* CsBa2Fe2F11 [I4/mmm]: r2SCAN+U electrons per atom (filled shells, Cs 5p) 6.0, band centre from the valence band top (filled shells, Cs 5p) -4.74 eV, electrons per atom (filled shells, Ba 5p) 6.0, band centre from the valence band top (filled shells, Ba 5p) -9.35 eV, electrons per atom (filled shells, Fe 3d) 5.5, band centre from the valence band top (filled shells, Fe 3d) -5.08 eV